Calculated properties

r2SCAN meta-GGA gives Ta3WB3 (R3m) (in the Ta3WC3 lattice) a mean distance to the nearest neighbour of 2.193 Å and a mean distance from the B site to its 6 nearest neighbours of 2.207 Å. PET-OMat-S (machine-learned potential) gives Ti3Pd2PtIn3 (P-62m) a volume of 18.1 Å³ per atom.